Calculated properties

Ga1 Ir1 V1 in I4mm was studied in HSE, where its theoretical band gap equals 0.00 eV. In1 Pd3 Pt4 in I4/mmm was studied in GGA-PBEsol, where its volume equals 15.3 Å³/atom. Within revTPSS, Al6 Co1 Pt4 Rh1 in I4/mmm is found to have a density of states within about 0.4 eV of the Fermi level of 0.373 states/eV per atom. Ba2ZrPbO6 in Fm-3m (+1% uniaxial strain along [111]) was studied in GGA-PBEsol, where its energy relative to the unstrained cell equals 0.845 meV/atom and its uniaxial stress, positive in tension equals 1.795 GPa. Ir1 S1 Sn1 in P2$_{1}$/c was studied in r²SCAN, where its mean electron mass equals 1.52 m_e. Within RS-DDH, B1 Ba1 F1 O3 Zn1 in P$\bar{6}$ ((11$\bar{2}$0) biaxial strain, ε = +2%) is found to have a theoretical smallest direct gap of 7.447 eV. F3 Fr1 K2 in P$\bar{3}$m1 was studied in GGA-PBEsol (remark: without LO-TO splitting), where its top optical phonon equals 268 cm-1. S2 Te2 Ti1 W1 in P$\bar{6}$m2 was studied in r²SCAN+rVV10, where its net moment equals 0.02 μB/atom.